Computed values

## cubic CoV [Pm-3m, No. 221]
optB88-vdW results
computed E_gap: 0.00 eV

## Rb2TiCl4Br2 [I4/mmm]
HSE06 results
computed E_gap: 3.11 eV

## orthorhombic ordered Zr0.6Ti0.4N [Immm, No. 71]
HSE12s results
computed E_gap: 0.00 eV

## orthorhombic MgScPt (001) surface [Pnma, No. 62], 12.4 Å thin film
HSE06 results
computed E_gap: 0.00 eV

## monoclinic YNiZn3 (010) surface [P2_1/m, No. 11], 6.0 Å thin film
r²SCAN results
computed E_gap: 0.00 eV

## trigonal Ta2C (10-10) surface [P-31m, No. 162], 17.1 Å thin film
r²SCAN+SOC results
computed E_gap: 0.00 eV
expt.: bulk Ta2C (hexagonal L'3 type, P63/mmc): band gap 0 eV (a metal, no gap)

## ZrV2Ga4 [I4/mmm], (101) surface, 8.0 Å film
HSE12s results
computed E_gap: 0.00 eV

## La2AsTe [P4/mmm], (110) surface, 15.6 Å film
HSE06 results
computed E_gap: 0.00 eV

## trigonal SrRhO6At [P312, No. 149]
HSE03 results
computed E_gap: 1.65 eV

## monoclinic Fe2CoPdNi2 (100) surface [C2/m, No. 12], 15.1 Å thin film
r²SCAN results
computed E_gap: 0.00 eV

## tetragonal USiS (100) surface [P4/nmm, No. 129], 3.7 Å thin film
PBEsol results
computed E_gap: 0.00 eV

## MgCdSe2 [R-3m]
LDA results
computed E_gap: 0.42 eV

## tetragonal Sc4CNO2 (100) surface [I4/mmm, No. 139], 11.2 Å thin film
LDA results
computed E_gap: 0.00 eV

## hexagonal ZrTaW4 [P6_3mc, No. 186]
HISS results
computed E_gap: 0.00 eV

## trigonal Cu6Hf2ZrAs6 [P-31m, No. 162]
r²SCAN results
computed E_gap: 0.00 eV

## hexagonal ordered Sc2CS0.5Se0.5 [P-6m2, No. 187]
r²SCAN results
computed E_gap: 0.00 eV

## orthorhombic BeZn2SSe2 (100) surface [Imm2, No. 44], 7.6 Å thin film
HSE06 results
computed E_gap: 3.43 eV

## rhombohedral Ba2CuZn [R3m, No. 160]
vdW-DF results
computed E_gap: 0.00 eV

## Rh6CoPt2, (100) slab, roughly 11 angstroms thick, using the ordered phase's crystallographic axes, outermost rhodium atoms replaced by iridium
HISS results
computed E_gap: 0.00 eV

## orthorhombic ordered Ba1.5Sr0.5Si3 [Amm2, No. 38]
HSE06 results
computed E_gap: 0.00 eV

## Sc4IrCu2In [R-3m], (11-20) surface, 4.6 Å film
HSE06 results
computed E_gap: 0.00 eV

## monoclinic Tl5BiTe4 [C2/m, No. 12]
HISS results
computed E_gap: 0.71 eV

## RbBrF6 [R-3m], (11-20) surface, 3.9 Å film
HSE06 results
computed E_gap: 5.19 eV

## monoclinic FePTe [P2_1/c, No. 14]
r²SCAN+rVV10 results
computed E_gap: 1.06 eV

## tetragonal Ti4MoCo3 (110) surface [P4/mmm, No. 123], 10.7 Å thin film
HSE06 results
computed E_gap: 0.00 eV

## cubic RhPtNiGa (110) surface [F-43m, No. 216], 4.2 Å thin film
PBEsol+DMFT results
computed E_gap: 0.00 eV

## cubic TaIrZn2 [F-43m, No. 216]
rVV10 results
remark: doubtful: the gap is so narrow that the bands may be crossed or inverted
computed E_gap: 0.10 eV

## monoclinic IrNiAg5 [Cm, No. 8]
r²SCAN-L results
computed E_gap: 0.00 eV

## triclinic ordered GaAlTe1.5Se1.5 [P1, No. 1]
GW (G₀W₀@HSE06) results
computed E_gap: 1.73 eV

## V3Mo2 [R-3m]
HISS results
computed E_gap: 0.00 eV

## orthorhombic La2Ni2Zn (100) surface [Immm, No. 71], 8.6 Å thin film
PBEsol results
computed E_gap: 0.00 eV

## Ca4RhAg3 [R-3m], (10-10) surface, 5.8 Å film
PBEsol results
computed E_gap: 0.00 eV